compound & method & Sn-O distance to the leaving ligand in the reactant [Å] & total Wiberg-Mayer bond order to the leaving ligand & relaxed force constant of the bond that breaks [N/m] & Bader charge on the leaving ligand in the reactant [e] & electronic dissociation energy to unrelaxed fragments [kJ/mol] \\
\hline
the gas-phase reaction Sn(OH) → Sn + OH & PBE0-D3(BJ) & 1.985 & 0.94 & 295 & -0.65 & 373 \\
gas-phase reaction SnMe(OMe)3 → SnMe(OMe)2 + OMe & PBE0-D3(BJ) & 1.961 & 0.70 & 315 & -0.65 & 334 \\
gas-phase reaction SnCl3(OMe) → SnCl3 + OMe & PBE0-D3(BJ) & 1.932 & 0.74 & 353 & -0.57 & 300 \\
gas-phase reaction Sn(NMe2)(OiPr)3 → Sn(NMe2)(OiPr)2 + OiPr & PBE0-D3(BJ) & 1.962 & 0.71 & 302 & -0.62 & 322 \\
gas-phase reaction SnMe3(OPh) → SnMe3 + OPh & PBE0-D3(BJ) & 2.008 & 0.63 & 260 & -0.72 & 320 \\
gas-phase reaction SnCl3(OiPr) → SnCl3 + OiPr & PBE0-D3(BJ) & 1.930 & 0.76 & 352 & -0.56 & 309 \\
gas-phase reaction SnCl3(OCH2CF3) → SnCl3 + OCH2CF3 & PBE0-D3(BJ) & 1.948 & 0.70 & 323 & -0.62 & 308 \\